First-principles data

At the rev-vdW-DF2 level, Fe(acac)3/Cu(111) (bare surface) (undissociated, 0.67 molecules/nm²) (remark: partly dissociated, with a bond stretched by over 18%) shows a minimum Fe-Cu distance between adsorbate Fe and surface Cu of 2.60 angstrom.